formula	symmetry	case	theory	remark	result
single Co adatom at an A-type step on Co(0001)	-	-	transition-state theory on r2SCAN+rVV10 with RPBE's prefactor	this method missed its lab check on barriers	hopping rate per path for step descent at 25 °C 0.68 s⁻¹; hopping rate per path for step descent at 100 °C 240 s⁻¹; hopping rate per path for step descent at 250 °C 190000 s⁻¹; hopping rate per path for step descent at 400 °C 7.8e+06 s⁻¹
free-standing TiO2 in the rutile structure (P42/mnm, (100) slab, thickness = 5 cation layers)	-	before adsorption	HSE06 on r2SCAN+rVV10 geometries	not checked against measurements; the k-mesh can miss a band edge	EA (bulk band edge, mean of both faces) 5.09 eV
clean (110) surface of molybdenum	-	MoOCl4 adsorbed on a full inhibitor layer of aniline (bound by aniline → C6H6N* + ½ H2; 2.6 per nm²), at a gas pressure of 10 Pa, in a 1.54 nm² simulation cell	transition-state theory on optB88-vdW//r2SCAN+rVV10	not checked against measurements; each molecule is taken to wait as the bound ion; the adsorbed precursor is ionized, so this holds only at about one per cell; with estimated vibrations	log₁₀ of the equilibrium fractional surface coverage of the undissociated molecule at 400 °C, reactions excluded 0.0
N2* → 2 N* on Ru(10-15)	-	-	optB88-vdW//rev-vdW-DF2	not checked against measurements	ΔE_rxn (species adsorbed separately) -1.29 eV
NH2O⁻-mediated Si–N bond breaking in the SiF3-NHSiH3 cluster model of silicon nitride in water	-	3 extra explicit H2O, [etchant] = 1 M, associative pathway	ωB97M-V/SMD//B3LYP-D4	this method missed its lab check; ωB97M-V's Si-N barriers are far below those from measured etch rates	Gibbs free energy barrier at 25 °C (largest rise from the reactants or any preceding minimum) 37.6 kJ/mol; log10 of the Eyring rate constant per bond (s⁻¹) at 25 °C and 1 M etchant 6.2
rearranged form of bare β-Si3N4(0001)	-	recoil ejection of N from the surface, kick 25° from the outward normal at a random open azimuth to the N atom, which has 2 N-Si bonds to the surface and is outermost, 1.50 nm² cell at 0 K	r2SCAN molecular dynamics	not checked against measurements	estimated residual outward kinetic energy of N after escape, for a recoil energy of 9.981 eV 0.05 eV; estimated residual outward kinetic energy of N after escape, for a recoil energy of 10.53 eV 0.54 eV; estimated residual outward kinetic energy of N after escape, for a recoil energy of 11.86 eV 1.79 eV
clean (110) surface of tungsten	-	reaction Mo(C6H6)2 → C12H11Mo* + H* (by C-H scission) at a full inhibitor layer of bis(dimethylamino)dimethylsilane (bound by SiMe2(NMe2)2 → SiC4H12N* + C2H6N*; 1.3 per nm²), less one molecule per cell,, at a gas pressure of 10 Pa, in a 1.48 nm² simulation cell	transition-state theory on r2SCAN+rVV10	not checked against measurements; with estimated vibrations	Arrhenius activation energy of the reaction from the adsorbed state at 250 °C 0.35 eV; log10 of the frequency factor for reaction of the adsorbed molecule in s⁻¹ at 250 °C 13.1; log10 of the first-order rate constant for reaction of the adsorbed species, in s⁻¹, at 250 °C 9.7; common logarithm of the rate coefficient for the reverse process (per second) at 250 °C 6.8
zinc-blende InP	F-43m	Ag on In's site, charge -2, no free-carrier scattering, 1e20 defects/cm³	PBEsol (partly with r2SCAN force constants) + T-matrix and Boltzmann transport	the same calculation in r2SCAN missed its lab check on dopants that give free carriers; the defect's scattering is probably a little low; the change in the bonds probably reaches beyond the atoms calculated	phonon thermal conductivity at 300 K with defect-induced force-constant changes but no mass difference 26.5 W/m·K
HfZrO4	Pc	Ga_Hf defect, net magnetization 0 μB (q = -1), 1 μB (q = -2)	hybrid DFT (HSE06)	one charge is never the lowest (negative U); the host also self-traps holes; such energies were too low in their lab check	E_em for hole capture at q = -2 (vertical, if radiative) 4.07 eV
polar orthorhombic Hf0.5Zr0.5O2 (space group 29) with cation-site Pb at 3.12% and compensating O vacancies on 1.56% of the O sublattice	-	σ = 0, Zr16Hf15PbO63 SQS (one configuration), monodomain, direction 1 = longest axis, direction 3 = +P defined from the fluorite structure	hybrid DFT (HSE06)	not checked against measurements	piezoelectric modulus d33 -1.4 pm/V; piezoelectric modulus d31 -4.3 pm/V; piezoelectric modulus d32 -2.5 pm/V; piezoelectric modulus d15 -4.0 pm/V; piezoelectric modulus d24 6.4 pm/V; effective thin-film piezoelectric constant d33,f, clamped in plane, along c -3.24 pm/V
gas-phase ion-pair formation e⁻ + Te(vinyl)Cl → TeCl⁻ + C2H3⁺ + e⁻	-	-	PBE0-D3(BJ)//ωB97X-D3(BJ)	not checked against measurements	thermochemical threshold at 0 K 9.04 eV
gas-phase reaction GeCl3(OSiMe3) → GeCl3 + OSiMe3	-	-	CCSD(T)//PBE0-D3(BJ)	not checked against measurements	bond dissociation enthalpy (BDE) at 298 K 446.8 kJ/mol